DFT results

Br|Si3|H with 12.5×10¹² holes per cm² was studied in VASP (PBE, rigid bands), where its Stark shift of the band gap equals 34 meV, its VG equals -1.60 V and its capacitance-equivalent oxide thickness equals 1.49 nm.

Within VASP (PBE, rigid bands), the electron-doped Cl/Si3/H slab (ε = +1.5%, ns = 1.6×10¹³ cm⁻²) is found to have a Stark shift of the band gap of 23 meV and a capacitance-equivalent oxide thickness of 1.58 nm.

CN|Si6|H with 4.5×10¹² electrons per cm² was studied in our DFT code (LDA, rigid bands), where its Stark shift of the band gap equals -71 meV, its VG equals -3.56 V and its capacitance-equivalent oxide thickness equals 2.03 nm.

CH3|Ge2|Br at +0.45% strain with 6×10¹² holes per cm² was studied in Quantum ESPRESSO (PBE, charged gate), where its Stark shift of the band gap equals -20 meV.

Within r²SCAN, CCH|Ge1Si1|H at +0.5% strain with 11×10¹² electrons per cm² is found to have a Stark shift of the band gap of 46 meV.

Within r²SCAN, H|Si1Ge1|Br at −1.5% strain with 5×10¹² electrons per cm² is found to have a Stark shift of the band gap of -82 meV and a capacitance-equivalent oxide thickness of 1.75 nm.

Within r²SCAN, the H–Si2–Br slab under 1.5% compressive strain with hole doping of 2.0×10¹³ cm⁻² is found to have a Stark shift of the band gap of -38 meV, a VG of -1.68 V and a capacitance-equivalent oxide thickness of 1.72 nm.

H|Si5|F at +1.5% strain with 16×10¹² electrons per cm² was studied in Quantum ESPRESSO (PBE, charged gate), where its Stark shift of the band gap equals -121 meV.

Within r²SCAN, H/Ge1Si1Ge3/H (strain ε = −2.5%, electron density Ns = 15×10¹² cm⁻²) is found to have a Stark shift of the band gap of -129 meV.

Within r²SCAN, H|Ge2Si1|H at −0.5% strain with 6×10¹² electrons per cm² is found to have a Stark shift of the band gap of 38 meV, a VG of 1.68 V and a capacitance-equivalent oxide thickness of 1.84 nm.

CN|Si1Ge1Si1|H with 20×10¹² holes per cm² was studied in our DFT code (LDA, charged gate), where its Stark shift of the band gap equals -8 meV.

Within our DFT code (LDA, charged gate), CH3|Ge3Si1|Cl with 10×10¹² holes per cm² is found to have a Stark shift of the band gap of 12 meV and a VG of 0.0716 V.

Within r²SCAN, H|Si1Ge2Si1|NC at −2% strain with 10.5×10¹² electrons per cm² is found to have a Stark shift of the band gap of -50 meV, a VG of 2.09 V and a capacitance-equivalent oxide thickness of 1.70 nm.

CN|Ge1Si1|H at −3% strain with 6×10¹² holes per cm² was studied in our DFT code (LDA, rigid bands), where its Stark shift of the band gap equals 65 meV.

H|Ge2Si3|Cl at −1% strain with 5×10¹² holes per cm² was studied in our DFT code (LDA, rigid bands), where its Stark shift of the band gap equals 133 meV and its capacitance-equivalent oxide thickness equals 1.89 nm.

CH3|Ge2Si2|H at +2.7% strain with 8×10¹² holes per cm² was studied in VASP (PBE, rigid bands), where its Stark shift of the band gap equals 86 meV and its capacitance-equivalent oxide thickness equals 1.78 nm.

Within VASP (PBE, rigid bands), the F–Si2Ge1–Br film doped with 6×10¹² e⁻/cm² is found to have a Stark shift of the band gap of -101 meV.

Within our DFT code (LDA, rigid bands), CCH|Si1Ge3Si1|Br at +2.1% strain with 4×10¹² holes per cm² is found to have a Stark shift of the band gap of -40 meV, a VG of 0.842 V and a capacitance-equivalent oxide thickness of 2.23 nm.

p-type H–Si2Ge1–CH3 compressed by 2% at an areal carrier density of 5×10¹² cm⁻² was studied in VASP (PBE, rigid bands), where its Stark shift of the band gap equals -100 meV and its capacitance-equivalent oxide thickness equals 1.85 nm.

H–Si3Ge1–H (strain ε = −1.7%, electron density n2D = 1.5×10¹³ cm⁻²) was studied in our DFT code (LDA, rigid bands), where its Stark shift of the band gap equals -122 meV.

H|Ge3|H at +2.8% strain with 4×10¹² electrons per cm² was studied in VASP (PBE, rigid bands), where its Stark shift of the band gap equals -16 meV and its VG equals 0.638 V.

Within Quantum ESPRESSO (PBE, charged gate), Br|Si3|H at −2% strain with 19.5×10¹² electrons per cm² is found to have a Stark shift of the band gap of 30 meV, a VG of 1.57 V and a capacitance-equivalent oxide thickness of 1.39 nm.

H|Si2|H at −1% strain with 20×10¹² holes per cm² was studied in our DFT code (LDA, rigid bands), where its Stark shift of the band gap equals -5 meV, its VG equals -1.92 V and its capacitance-equivalent oxide thickness equals 1.67 nm.